{"compound": "clean Mo(110) surface", "system": "reaction MoO2Cl2 → MoO2Cl* + Cl* at a full inhibitor layer of pyrrole (bound by pyrrole → C4H4N* + ½ H2; 4.6 per nm²), 10 Pa gas pressure, 1.54 nm² cell", "method": "transition-state theory on rev-vdW-DF2//r²SCAN+rVV10", "remark": "not checked against measurements; from a constrained structure, not a true saddle; other bonds change too; the adsorbed precursor is ionized, so this holds only at about one per cell; the inhibitors move aside, over an unknown barrier; the product can fall back, so it assumes a further step that takes 1 s; the top may be a constrained point on the way into the layer; with estimated vibrations", "log10 of the site-normalised net rate (s⁻¹) at 250 °C, parallel reactions not considered": -3.9, "log10 of the site-normalised net rate (s⁻¹) at 400 °C, parallel reactions not considered": -6.2, "log10 of the site-normalised net rate (s⁻¹) at 550 °C, parallel reactions not considered": -7.6}